First-principles data

| compound | symmetry | system | theory | remark | result |
|---|---|---|---|---|---|
| CaFe2O4-type SrY2O4 | - | - | r²SCAN | - | bulk modulus 121 GPa |
| V2Ga5 | No. 127 | - | r²SCAN | - | density 6.92 g/cm³; energy above competing phases -85 meV/atom; cohesive energy 3.67 eV/atom; states at Fermi level 0.19 per eV per atom |
| ZnAl2SnSb4 | No. 82 | - | r²SCAN | - | volume 30.4 Å³/atom |
| CsSi8H | P2/m | - | r²SCAN | - | energy of formation -0.04 eV/atom |
| MgBeSi2As4 | No. 82 | - | r²SCAN | - | volume 21.2 Å³/atom |
| GdFeO3 | Pnma | - | HSE06, on the structure from r²SCAN, of the electrons alone, at long wavelengths | - | birefringence in HSE06 0.039; refractive index in HSE06 2.264 |
| Ti2NbN4 | No. 65 | - | PBEsol | - | density 5.43 g/cm³; energy above competing phases 201 meV/atom; states at Fermi level 0.22 per eV per atom |
| Nb2O3F3 | Cm | - | r²SCAN+rVV10 | - | density 3.77 g/cm³; energy above competing phases 125 meV/atom; cohesive energy 6.12 eV/atom |
| RbTe2O6 | No. 186 | - | r²SCAN | - | bulk modulus 82 GPa |
| AlSbO4 | P-421m | - | HSE06 | - | computed band gap 1.68 eV |
| LiGa2 | P6222 | - | r²SCAN | - | width of the hyperbolic range of photon energy 0.00 eV; chroma C* 2; lightness L* 90; redness a* -1; yellowness b* -1; least plasma energy over polarisations 5.28 eV |
| YNiBe2 | No. 166 | - | r²SCAN | - | volume 13.6 Å³/atom |
| RaVO3 | No. 194 | - | r²SCAN | - | shear modulus 71 GPa; Young's modulus 181 GPa |
| Ca2NbO4 | No. 55 | - | r²SCAN | - | density 4.38 g/cm³; energy above competing phases 75 meV/atom |
| MgNiPt2O6 | No. 146 | temperature: 300, mass of: Mg, mass: 58.7 | Boltzmann equation in r²SCAN+U, with Mg's mass set to 58.7 | without scattering by spins | mean lattice thermal conductivity at 300 K by the Boltzmann equation in r2SCAN+U, with one element's mass changed 20.04 W/(m K); lattice thermal conductivity in its best direction at 300 K by the Boltzmann equation in r2SCAN+U, with one element's mass changed 23.19 W/(m K); lattice thermal conductivity in its worst direction at 300 K by the Boltzmann equation in r2SCAN+U, with one element's mass changed 13.74 W/(m K); ratio of the best direction's lattice thermal conductivity to the worst's at 300 K by the Boltzmann equation in r2SCAN+U, with one element's mass changed 1.69; mean lattice thermal conductivity with one isotope of each element at 300 K by the Boltzmann equation in r2SCAN+U, with one element's mass changed 20.31 W/(m K); lattice thermal conductivity along a at 300 K by the Boltzmann equation in r2SCAN+U, with one element's mass changed 23.19 W/(m K) |
| Ni2ZnGe | Fm-3m | - | r²SCAN | - | density 8.99 g/cm³; energy above competing phases 49 meV/atom; cohesive energy 3.87 eV/atom; states at Fermi level 0.44 per eV per atom |